First-principles data

BaAu2Si [R3m, No. 160]
functional: MACE-MPA-0 (machine-learned potential)
modulus of rigidity (Hill average): 12.08 GPa
Young's modulus (Voigt–Reuss–Hill average): 33.91 GPa
C11: 84.45 GPa
C12: 55.76 GPa
C13: 43.36 GPa
C33: 77.53 GPa

Pb5Se4Te [P3m1]
functional: r²SCAN
remark: doubtful: it includes the strain energy of another functional's geometry
formation energy per atom: -0.50 eV per atom

TiSn3S6Se2 [C2, No. 5], -0.8% biaxial strain parallel to (100)
functional: PBEsol
strain energy: 0.617 meV/atom
mean in-plane stress (negative in compression): -0.471 GPa

Hf4MoN4 [I4/m, No. 87], in the Hf4ZrN4 lattice
functional: PET-MAD-S 1.6 (machine-learned potential)
modulus of rigidity (Hill average): 106.5 GPa
Young's modulus (Voigt–Reuss–Hill average): 268.4 GPa
C11: 317.1 GPa
C12: 149.8 GPa
C13: 74.05 GPa
C33: 456.6 GPa

SrLi2Se2 [I41/amd, No. 141]
functional: SevenNet-0+D3(BJ) (machine-learned potential)
lowest ω_opt(Γ) (< 0 if imaginary): -143.5 cm-1

TaCo4Si5 [P4/mmm, No. 123]
functional: optB86b-vdW
mean density of states in a window of roughly ±0.2 eV centred on EF: 0.643 states/eV per atom

MnTiF6 [R-3]
functional: PBEsol
remark: doubtful
electron effective mass m*: 2.94 m0

Ba2AuP [R3m, No. 160]
functional: r²SCAN
modulus of rigidity (Hill average): 13.67 GPa
Young's modulus (Voigt–Reuss–Hill average): 35.11 GPa
C11: 46.01 GPa
C12: 20.22 GPa
C13: 16.66 GPa

LiCd2GaS4 [I-4, No. 82]
functional: PBEsol
bulk modulus B0: 53 GPa

ordered Ge0.75Si0.25C [P-6m2, No. 187]
functional: r2SCAN+rVV10
formation energy per atom: 0.66 eV per atom

ordered Rb0.5K0.5CuC2 [P-4m2, No. 115], at 4 gigapascals
functional: HSE06
calculated smallest direct gap: 2.874 eV
hole conductivity effective mass (directional harmonic mean): 3.506 m0

half-Heusler TbNiBi
functional: PBEsol
modulus of rigidity (Hill average): 51.02 GPa
Young's modulus (Voigt–Reuss–Hill average): 128.0 GPa
C11: 179.2 GPa
C12: 40.55 GPa
C44: 41.48 GPa
largest atomic spin magnetic moment: 5.883 Bohr magnetons